AgInS2 (space group R3m) by AM05 (remark: doubtful: it includes the strain energy of another functional's geometry) -> formation energy -0.35 eV/atom